Simulation summary

We ran r2SCAN+rVV10 on the band of the bend of SiH bonded to three Si (4 modes per cell) at the reacting site after the step AsH3(g) → AsH2* + H* (at two bonded surface atoms (bare Ge and bare Ge)) on Si(110) slab with H atoms on the remaining surface sites (A_cell = 1.3 nm²) (remark: not checked against measurements; the product may have lower forms) and found that its infrared intensity I⊥ (per cell, field perpendicular to the surface plane) is 1.2 km/mol.
When the band of the bend of OH bonded to Hf and Si (mixed with the torsion of OH bonded to B; the lower in wavenumber of 2 such; one mode per cell) at the reacting site after the step B-O-H* + Hf(NMe2)4 → B-O-Hf(NMe2)3* + HNMe2 (earlier: BCl3 binds at O-H and loses Cl as HCl, then H2O replaces the grafted group's Cl with OH, releasing HCl (twice)) on α-cristobalite SiO₂(101) slab bearing 4.9 single silanols (≡Si-OH) per square nanometer of surface (A_cell = 1.6 nm²) is calculated with r2SCAN+rVV10 (remark: not checked against measurements; the product may have lower forms; less sure, as it couples to atoms that were held), the infrared intensity I⊥ (per cell, field perpendicular to the surface plane) is 31 km/mol.